With HSE06 on r2SCAN geometries, we obtain for an O atom (bonded to 1 Ga and 3 Zn; 3.53 Å from the defect) at interstitial H (charge -1; as a hydroxyl; nearest metals Ga at 2.4 Å, Zn at 2.4 Å, Zn at 2.7 Å, Zn at 3.1 Å and Zn at 3.2 Å) in amorphous Ga-Zn mixed oxide with a molar Ga-to-Zn ratio of 1:1 (remark: such values missed their lab check; a learned potential made the glass; metals trap two of the electrons, and in HSE06 such forms are almost never as stable as charge +1; includes a lasting rearrangement of the glass) a ¹⁷O quadrupole coupling constant (C_Q) of 4.44 MHz.